[r²SCAN] Tb3NS3 in Pnma, at 600 K: percentage ratio of third-order to harmonic forces under classical thermal sampling = 23, percentage contribution of four-phonon processes to the scattering of heat-carrying phonons = 12, coherence contribution to lattice thermal conductivity in percent = 16
[HSE06 + spin-orbit coupling] Te3Se4 in C2/m, no. 12: undoped electrical conductivity over relaxation time along the best-conducting direction at 300 K = 160 ×10¹⁸ per Ω m s, undoped electrical conductivity over relaxation time along the best-conducting direction at 600 K = 160 ×10¹⁸ per Ω m s, undoped electrical conductivity over relaxation time along the best-conducting direction at 900 K = 150 ×10¹⁸ per Ω m s, undoped electrical conductivity over relaxation time along the second principal axis at 300 K = 86 ×10¹⁸ per Ω m s, undoped electrical conductivity over relaxation time along the second principal axis at 600 K = 83 ×10¹⁸ per Ω m s, undoped electrical conductivity over relaxation time along the second principal axis at 900 K = 80 ×10¹⁸ per Ω m s
[HSE06 + spin-orbit coupling] Lu(OH)2Cl in P21/m, no. 11, hole-type charge carriers: (PF/τ)_max (300 K) = 7.5 ×10¹⁰ W/(m K² s), (PF/τ)_max (600 K) = 21 ×10¹⁰ W/(m K² s), (PF/τ)_max (900 K) = 36 ×10¹⁰ W/(m K² s)
[r²SCAN] chalcopyrite BeGeN2: C11 = 337 GPa, C12 = 142 GPa, C13 = 142 GPa, C33 = 362 GPa, C44 = 207 GPa, C66 = 205 GPa